First-principles data

Compound  Symmetry  Method  Rigidity modulus [GPa]  Tensile modulus [GPa]
titanium dinitride (TiN₂)  #139  r2SCAN  83  212
hafnium titanate (HfTiO₄)  #2  r2SCAN  75  199
Cu₂AsPS₂  #144  r2SCAN  41  106
Pb2Bi7Se  R3m  r2SCAN+rVV10  10  27
ScNb₃N₃  #221  r2SCAN  165  411
Pd₂ZrIn  #225  r2SCAN  36  101
ScMoC₂  #194  PBEsol  115  302
Ag₂CdNiO₄  #13  r2SCAN+U  31  85
copper(II) tantalate (CuTa₂O₆)  #14  r2SCAN  79  208
GaV2O4F  C2/m  r2SCAN+U  46  121
Ba₃Th₃Cu₆Sb₈  #146  r2SCAN+rVV10  45  111
Zn5GeAs2S4  P-4m2  r2SCAN  38  98
C₂O₂F₆  #5  r2SCAN+rVV10  5  13
Mg₂CrNb₂O₈  #14  r2SCAN+U  57  147
Li₅Sc₂Ti₆C₃  #166  PBEsol  25  65
Fe₂Pt₂O₇  #2  r2SCAN+U  82  219
CaAlBS4  Ama2  r2SCAN  30  74
Ba₃LaTi₄O₁₂  #155  r2SCAN  110  275
W₃RuP₄  #6  r2SCAN  111  286
Pr₄Zn₃Si₅  #187  r2SCAN  69.3  165
oxovanadium(V) phosphate (VO(PO₄))  #85  r2SCAN+rVV10  52  119
K2Ta2O5  P42/mmc  r2SCAN  105  262
Ba₆SrCa₂Al₆O₁₈  #166  r2SCAN  54  137
MgAs₂Se₄  #12  r2SCAN  10  26